Within r2SCAN, Ir4MnV3 (Cmmm, #65) is found to have a net magnetization of 0.06 μ_B/atom. Within r2SCAN+U, FeCu5Y2Ba4O14 (Cmmm, #65) is found to have a net magnetization of 0.00 μ_B/atom. BiAg2BaF8 (Pmn21, #31) was studied in r2SCAN, where its net magnetization equals 0.08 μ_B/atom. Mn2TiB4 (Immm, #71) was studied in r2SCAN, where its net magnetization equals 0.66 μ_B/atom. In2CoLa5 (Pbam, #55) was studied in r2SCAN, where its net magnetization equals 0.00 μ_B/atom. Cs2SrCuCl6 (I4/mmm) was studied in r2SCAN+rVV10, where its net magnetization equals 0.00 μ_B/atom. Within r2SCAN+U, CuV2O10P2 (P21/c, #14) is found to have a net magnetization of 0.00 μ_B/atom. NiOTe (P4/nmm, #129) was studied in r2SCAN, where its net magnetization equals 0.00 μ_B/atom. In3CoNa3O8 (R-3m, #166) was studied in r2SCAN+U, where its net magnetization equals 0.07 μ_B/atom. Within r2SCAN+U, Fe4OF6 (P42/nmc, #137) is found to have a net magnetization of 0.00 μ_B/atom. Mn3Rb2CsCl9 (R-3m, #166) was studied in r2SCAN+U+rVV10, where its net magnetization equals 0.00 μ_B/atom. Cr6C3N (C2/m, #12) was studied in r2SCAN, where its net magnetization equals 0.00 μ_B/atom. MnPt7Sb2 (I4/mmm) was studied in r2SCAN, where its net magnetization equals 0.00 μ_B/atom. Within r2SCAN, CrFeAlB2 (Amm2) is found to have a net magnetization of 0.20 μ_B/atom. Within r2SCAN+U, CeSrNaBr6 (P-31c, #163) is found to have a net magnetization of 0.11 μ_B/atom. ZnCuSrF6 (C2, #5) was studied in r2SCAN+U, where its net magnetization equals 0.11 μ_B/atom. Within r2SCAN, AgBi2F11 (Ibam) is found to have a net magnetization of 0.00 μ_B/atom. Within r2SCAN+U, V2FeRaNa2O8 (C2/m, #12) is found to have a net magnetization of 0.29 μ_B/atom. Within r2SCAN+U, CrNb3(PO4)6 (R3) is found to have a net magnetization of 0.09 μ_B/atom. Au2Cu5Mn (I4/mmm, #139) was studied in r2SCAN, where its net magnetization equals 0.00 μ_B/atom. Within r2SCAN+rVV10, FeSbO2At (P21/m, #11) is found to have a net magnetization of 0.00 μ_B/atom. Within r2SCAN+U+rVV10, SnMnAg2Cl6 (R-3, #148) is found to have a net magnetization of 0.00 μ_B/atom. Within r2SCAN+U+rVV10, Na2LiVBr6 (R3) is found to have a net magnetization of 0.20 μ_B/atom. Na2Mn2Cl7 (C2/m) was studied in r2SCAN+U+rVV10, where its net magnetization equals 0.00 μ_B/atom.